Calculated properties

KCaBrI2 (space group P21/m) | PET-MAD-S 1.6 (machine-learned potential) (remark: without LO-TO splitting) | highest phonon wavenumber at q = 0 (without LO–TO splitting): 226 cm-1
Mn3Ni2 (space group P4/mmm), (101) facet, film 10.8 angstroms in thickness | HSEsol (remark: doubtful: it includes the strain energy of another functional's geometry) | surface energy per unit area: 1.83 J/m2
YCo2Si2 (space group I4/mmm) | PBEsol | density of states within about 0.2 eV of the Fermi energy: 0.560 states/eV per atom
ScNi2Pt2Au (space group Imm2) | HSE06 | density of states within about 0.4 eV of the Fermi energy: 0.465 states/eV per atom
Zr2Ni2GaSb (space group I-42d) | PBEsol+U (remark: doubtful: the gap is so narrow that the bands may be inverted) | orientationally averaged effective hole mass (harmonic average): 0.721 m₀
Sc3HfPd4 (space group R-3m), (11-20) surface, 9.3 Å film | mTASK | density of states within about 0.2 eV of the Fermi energy: 0.565 states/eV per atom
CaPdIn4 (space group P21/m), neutral indium vacancy (next to 6 In), periodic cell with 24 atoms | r2SCAN | density of states within about 0.4 eV of the Fermi energy: 0.391 states/eV per atom
Mg12PtIn3 (space group P4/mmm), neutral Pt interstitial, 32-atom cell | r2SCAN | largest host-atom relaxation distance: 0.911 Å
Mo6PtAl (space group P-4m2), neutral Mo-on-Pt antisite, 32-atom cell | HSE06 | density of states within about 0.4 eV of the Fermi energy: 0.547 states/eV per atom
Pd2NiTe6 (space group P-31m), neutral tellurium vacancy, periodic cell with 27 atoms | r2SCAN | density of states within about 0.4 eV of the Fermi energy: 0.498 states/eV per atom
WMo3S3Se5 (space group Cm), neutral sulfur-on-molybdenum antisite defect (next to 2 S and 4 Se), periodic cell with 24 atoms | r2SCAN+D3(BJ) | average outward movement of the atoms coordinating the defect site: 0.038 Å | largest host-atom relaxation distance: 0.189 Å
RbKSn2Bi2 (space group P3m1), Te substituting for Bi (site 2 of 2), 1 in 8 | PBEsol (remark: doubtful) | substitution energy E_sub: -0.30 eV
LaGa3Al (space group I4mm), neutral lanthanum-on-aluminum antisite defect, 25-atom supercell, elemental reference states | PBEsol | formation enthalpy: 1.88 eV
MgLaPd2Al (space group P4/nmm), (100) facet, film 6.4 angstroms in thickness | PBEsol | work function Φ: 3.64 eV
AgCuF6 (space group P312), neutral oxygen in an interstitial position, 24-atom supercell, elemental reference states | r2SCAN (remark: doubtful) | formation enthalpy: 2.30 eV
Ti5Ni7 (space group P-3m1) | MEAM (force field) | incompressibility: 155 GPa
Rh5NiIn6 (space group P2/m), (001) facet, film 6.8 angstroms in thickness | HSE06 | density of states within about 0.2 eV of the Fermi energy: 0.325 states/eV per atom
scheelite CaWO4, ruthenium dopant on a calcium site, 1 of 8 replaced | r2SCAN+rVV10 (remark: doubtful) | calculated largest gap near E_F: 0.965 eV
AlSb (space group P42/mnm), (001) surface, 10.9 Å film | HSE06 | calculated lowest direct band-gap energy E_dir: 1.705 eV [lab value: bulk AlSb (phase not stated): smallest direct gap 2.2 eV (77 K)]
alpha-VIr (space group Cmmm), (100) surface, 11.5 Å film | HSE12s (remark: doubtful: it includes the strain energy of another functional's geometry) | surface energy per unit area: 3.76 J/m2
HfGeS (space group P4/nmm), (100) facet, film 7.2 angstroms in thickness | HSE06 (remark: doubtful) | E_vac − E_CBM: 4.37 eV
Na2MnSiSe4 (space group P-4), neutral Na vacancy (site 1 of 3), 32-atom cell | HSE06 | calculated largest gap near E_F: 2.640 eV | calculated energy gap between occupied and unoccupied states: 0.000 eV | net spin magnetic moment per cell: 1 μB | largest atomic spin magnetic moment: 4.487 μB
CrAlF6 (space group R-3), (11-20) facet, film 12.4 angstroms in thickness | LDA | largest atomic spin magnetic moment: 2.935 μB
Y3ScSi6Ge6 (space group Cm) | r2SCAN+SOC | calculated VBM–CBM gap: 0.00 eV
W5GeSi9 (space group I4mm), Ti substituting for W (site 3 of 5), 20% Ti | LAK | density of states within about 0.4 eV of the Fermi energy: 0.193 states/eV per atom
CaAl2Se4 (space group Cccm), neutral Al interstitial, 28-atom cell | HSE06 | calculated energy gap between occupied and unoccupied states: 0.000 eV
K2H6CoP2O8 (space group C2/m) | HSE06 | calculated largest gap near E_F: 4.882 eV | calculated energy gap between occupied and unoccupied states: 4.882 eV | largest atomic spin magnetic moment: 2.724 μB
Ta3Al2C (space group P4132), germanium dopant on a carbon site, 1 of 4 replaced | HSE06 (remark: doubtful: it includes the strain energy of another functional's geometry) | substitution energy E_sub: 3.37 eV
TaRuCu2 (space group I4/mmm) | r2SCAN+rVV10 | density of states within about 0.4 eV of the Fermi energy: 0.358 states/eV per atom
FrLiMgTe2 (space group I-4m2), (100) facet, film 6.9 angstroms in thickness | r2SCAN (remark: doubtful: the cells may differ in a second way, such as a distortion that only some of them made, so their differences needn't come from the stated change) | VBM depth below vacuum: 4.39 eV
Cd2Zn2Se3Te (space group C2), bismuth dopant on a tellurium site, 1 of 4 replaced | BEEF-vdW (remark: doubtful) | net spin magnetic moment per cell: 0.333 μB | largest atomic spin magnetic moment: 0.093 μB
Zr2PtPdGa2 (space group P-6m2), (11-20) facet, film 8.9 angstroms in thickness | HSE06 | calculated VBM–CBM gap: 0.00 eV